Computed values

oxidation by H$_{2}$O$_{2}$(aq) combined with H$_{3}$O⁺ of the gallium-arsenic bond in the Ga(OH)$_{2}$(H$_{2}$O)-AsH$_{2}$ cluster used to model GaAs, 3 extra explicit H2O, preassociated etchant at 1 mol/L, multistep oxidation; ωB97M-V/SMD//B3LYP-D4 (remark: this method missed its lab check; includes the metal's uptake of water; the metal may hold too few waters); Gibbs free energy of the first transition state (Ga-O bond formation and H transfer) relative to the separated reactants at 25 °C 11.1 kJ/mol; relative free energy of the pre-cleavage intermediate carrying a new non-aqua ligand on the metal (25 °C, sum of isolated reactants set to zero) -35.0 kJ/mol
aqueous Sn(OH)F$_{2}$-OSn(OH)$_{3}$ + HF + H$_{3}$O⁺ reaction (Sn–O cleavage, SnO$_{2}$ cluster model), with 3 extra waters treated explicitly, 1 mol L⁻¹ preassembled etchant, metal first coordinates the incoming group; r2SCAN-D4/SMD//B3LYP-D4 (remark: this method missed its lab check; the vibrations don't confirm a saddle; includes the metal's uptake of water; the metal may hold too few waters; forms with a further bridge, which can be much lower, were left out); Gibbs free energy of the first transition state (Sn-F bond formation and H transfer) relative to the separated reactants at 25 °C -110.5 kJ/mol
the aqueous cleavage of the Si-Si bond of SiH3-SiH3 (a cluster model of silicon) by NH2O⁻, 3 further explicit waters, etchant at 1 mol/L, associative path; DLPNO-CCSD(T)/CBS//B3LYP-D4 plus ωB97M-V/SMD solvation (remark: this method missed its lab check; no saddle was found, so a constrained structure stands in for it); Gibbs free energy of the first transition state (Si-O bond formation) relative to the separated reactants at 25 °C 26.6 kJ/mol
nucleophilic cleavage by F⁻ of the Si–N bond in the SiF$_{3}$-N(SiH$_{3}$)$_{2}$ cluster model of Si3N4 in aqueous media, 1 extra explicit H2O, etchant concentration 1 mol/L, stepwise via adduct; ωB97M-V/SMD//B3LYP-D4 (remark: this method missed its lab check; in ωB97M-V/SMD it lies below a neighboring minimum, so is no barrier from that side; with so few waters the separated reactants lie too high, so the etchant seems too reactive); Gibbs free energy of the first transition state (Si-F bond formation) relative to the separated reactants at 25 °C 29.8 kJ/mol
the aqueous cleavage of the Si-Si bond of SiF3-SiH2PH2 (a cluster model of phosphorus-doped silicon) by F⁻, 3 further explicit waters, etchant at 1 mol/L, associative path; PBE0-D3(BJ)/SMD//B3LYP-D4 (remark: this method missed its lab check; no saddle was found, so a constrained structure stands in for it); Gibbs free energy of the first transition state (Si-F bond formation) relative to the separated reactants at 25 °C 30.8 kJ/mol
Si–O bond scission by the HF$_{2}$⁻ ion in water for the SiH(OSiH$_{3}$)$_{2}$–OSiH$_{3}$ cluster model of hydrogen silsesquioxane (HSQ), microsolvated by 3 extra waters, 1 mol/L etchant, associative route; LC-ωPBE-D3(BJ)/SMD//B3LYP-D4 (remark: this method missed its lab check; no saddle was found, so a constrained structure stands in for it); Gibbs free energy of the first transition state (Si-F bond formation) relative to the separated reactants at 25 °C 51.8 kJ/mol
the aqueous cleavage of the Si-Br bond of Si(SiH3)3-Br (a cluster model of silicon after a halogen's etch) by HF, 4 further explicit waters, etchant at 1 mol/L, associative path; ωB97M-V/SMD//B3LYP-D4 (remark: this method missed its lab check; no saddle was found, so a constrained structure stands in for it; in ωB97M-V/SMD it lies below a neighboring minimum, so is no barrier from that side); Gibbs free energy of the first transition state (Si-F bond formation and H transfer) relative to the separated reactants at 25 °C 29.5 kJ/mol
SiF$_{3}$-H with its Si-H bond oxidized by H$_{2}$O$_{2}$ and F⁻ in aqueous solution, 3 extra explicit H2O, preassociated etchant at 1 mol/L, multistep oxidation; r2SCAN-D4/SMD//B3LYP-D4 (remark: this method missed its lab check; no saddle was found, so a constrained structure stands in for it); Gibbs free energy of the first transition state (Si-O bond formation) relative to the separated reactants at 25 °C 19.2 kJ/mol
aqueous-phase Sn–N bond scission by F⁻ in the model cluster Sn(OH)$_{3}$-NHSn(OH)$_{3}$ for the oxidised surface of tin nitride, plus 3 explicit H2O, etchant conc. 1 M, route beginning with attachment of the incoming group to the metal; LC-ωPBE-D3(BJ)/SMD//B3LYP-D4 (remark: this method missed its lab check; includes the metal's uptake of water; the metal may hold too few waters; forms with a further bridge, which can be much lower, were left out); Gibbs free energy of the first transition state (Sn-F bond formation and H transfer) relative to the separated reactants at 25 °C -62.8 kJ/mol; relative free energy of TS2 at 25 °C (Sn-N cleavage, separated reactants taken as zero) -48.6 kJ/mol
the aqueous cleavage of the Ge-O bond of Ge(GeH3)3-OH (a cluster model of germanium) by water, 3 further explicit waters, in pure water, associative path; PBE0-D3(BJ)/SMD//B3LYP-D4 (remark: this method missed its lab check; in ωB97M-V/SMD it lies below a neighboring minimum, so is no barrier from that side); first transition-state Gibbs energy referenced to infinitely separated reactants (germanium–oxygen bond formation and 2 hydrogen transfers, 25 °C) 104.4 kJ/mol; free energy at 25 °C of the transition state TS2 for Ge–O cleavage with 2-fold H transfer relative to the reactants at infinite separation 103.5 kJ/mol
Si(OSiH$_{3}$)(OH)$_{2}$-CH$_{3}$ + H$_{2}$O$_{2}$ reaction in water (Si–C bond oxidation, low-k OSG cluster model), microsolvated by 3 additional H2O, c(etchant) = 1 mol/L, oxidation in multiple steps; LC-ωPBE-D3(BJ)/SMD//B3LYP-D4 (remark: this method missed its lab check; in ωB97M-V/SMD it lies below a neighboring minimum, so is no barrier from that side); first transition-state Gibbs energy referenced to infinitely separated reactants (silicon–oxygen bond formation and 2 hydrogen transfers, 25 °C) 97.5 kJ/mol
reaction of H$_{2}$O$_{2}$ with Ge(OH)–OGeOH (model compound for GeO) in water that cleaves the Ge–O linkage but not the reagent's O–O bond, microsolvated by 3 extra waters, 1 mol/L etchant, associative route; r2SCAN-D4/SMD//B3LYP-D4 (remark: this method missed its lab check; no saddle was found, so a constrained structure stands in for it); Gibbs free energy of the first transition state (Ge-O bond formation) relative to the separated reactants at 25 °C 26.9 kJ/mol; Gibbs energy of the third transition state relative to the separated reactants (Ge-O forms and Ge-O breaks, 25 °C) 19.7 kJ/mol
aqueous-phase Si–N bond cleavage of Si(SiH$_{3}$)(NH$_{2}$)$_{2}$–NHSiH$_{3}$ (Si-rich nitride cluster) by HF, microsolvated by 3 extra waters, 1 mol/L etchant, associative route; r2SCAN-D4/SMD//B3LYP-D4 (remark: this method missed its lab check); Gibbs free energy of the first transition state (Si-F bond formation) relative to the separated reactants at 25 °C 5.3 kJ/mol
H$_{3}$PO$_{4}$-promoted aqueous-phase hydrolysis of the Si-O linkage in the SiF$_{3}$-OSi(OSiH$_{3}$)$_{3}$ cluster representing SiO$_{2}$, microsolvated by 3 extra waters, 1 mol/L etchant, associative route; ωB97M-V/C-PCM//B3LYP-D4 (remark: this method missed its lab check; no saddle was found, so a constrained structure stands in for it); Gibbs free energy of the first transition state (Si-O bond formation) relative to the separated reactants at 25 °C 39.8 kJ/mol
aqueous-phase reaction of H$_{3}$PO$_{4}$, aided by H$_{3}$O⁺, with the silicon nitride model compound Si(NH$_{2}$)F$_{2}$-N(SiH$_{3}$)$_{2}$ to break the Si–N bond, associative reaction path, 1 M etchant as a preformed complex, 3 added explicit waters; r2SCAN-D4/SMD//B3LYP-D4 (remark: this method missed its lab check; no saddle was found, so a constrained structure stands in for it); Gibbs free energy of the first transition state (Si-O bond formation) relative to the separated reactants at 25 °C 13.2 kJ/mol
wet-etch reaction in which liquid water breaks the Si-Si bond of silicon modeled as a Si(OH)$_{3}$-SiH$_{2}$SiH$_{3}$ cluster, associative reaction in pure water with 3 more waters included explicitly; LC-ωPBE-D3(BJ)/SMD//B3LYP-D4 (remark: this method missed its lab check; in ωB97M-V/SMD it lies below a neighboring minimum, so is no barrier from that side); Gibbs free energy of the first transition state (Si-O bond formation) relative to the separated reactants at 25 °C 53.2 kJ/mol